First-principles data

We ran DFT (r2SCAN) on O₆PtSbZn (P3̄1c, no. 163) and found that its per-axis rms displacement of Zn atoms from equilibrium at 298 K is 0.088 angstrom, its per-axis rms displacement of Pt atoms from equilibrium at 298 K is 0.057 angstrom, its per-axis rms displacement of Sb atoms from equilibrium at 298 K is 0.064 angstrom and its per-axis rms displacement of O atoms from equilibrium at 298 K is 0.078 angstrom. We ran DFT (r2SCAN) on YSnF7 (P21/c) and found that its Y a-axis RMS displacement at 298 K is 0.072 angstrom, its root-mean-square displacement of yttrium atoms along b at 298 K is 0.074 angstrom, its u_rms of Y along c at 298 K is 0.075 angstrom, its Sn a-axis RMS displacement at 298 K is 0.074 angstrom, its root-mean-square displacement of tin atoms along b at 298 K is 0.075 angstrom and its u_rms of Sn along c at 298 K is 0.070 angstrom. When α-quartz SiO2 (P3221) is calculated with DFT (r2SCAN), the average on-site force constant of Si is 788 N/m and the average on-site force constant of O is 418 N/m. We ran r²SCAN+U on LiFe(PO4)(OH) (P-1) (at 600 K) and found that its lattice thermal conductivity along the a axis within a single 100 nm grain is 2.6 W m⁻¹ K⁻¹, its b-axis lattice thermal conductivity of a single 100 nm grain is 2.9 W m⁻¹ K⁻¹ and its single-grain lattice thermal conductivity κl (c axis, 100 nm grain) is 2.5 W m⁻¹ K⁻¹. When F₅Mn₃O (C2/m, no. 12) (at a temperature of 600 K) is calculated with r²SCAN+U, the 50% thermal conductivity accumulation frequency at 100 nm grain size is 77 cm-1 and the 90% thermal conductivity accumulation frequency at 100 nm grain size is 200 cm-1. When Ag₂Ga₂SSe₃ (C2, no. 5) (at a temperature of 300 K) is calculated with DFT (r2SCAN), the cubic force at classical thermal amplitudes (% of harmonic) is 22, the 4ph percentage of the scattering rate of heat-carrying modes is 36 and the Wigner coherence term as a percentage of total κL is 22. When ordered Cd₀.₇₅Zn₀.₂₅O (P4̄3m, no. 215) is calculated with DFT (r2SCAN), the volume is 15.0 A^3/atom. When negative charge carriers (e⁻) in cadmium metavanadate (C2/m, no. 12) is calculated with HSE06 + SOC, the absolute Seebeck coefficient S(T = 300 K) at doping level N = 1e+18 cm⁻³ is -726 μV K⁻¹, the absolute Seebeck coefficient S(T = 300 K) at doping level N = 1e+19 cm⁻³ is -527 μV K⁻¹, the absolute Seebeck coefficient S(T = 300 K) at doping level N = 1e+20 cm⁻³ is -330 μV K⁻¹ and the absolute Seebeck coefficient S(T = 300 K) at doping level N = 1e+21 cm⁻³ is -137 μV K⁻¹.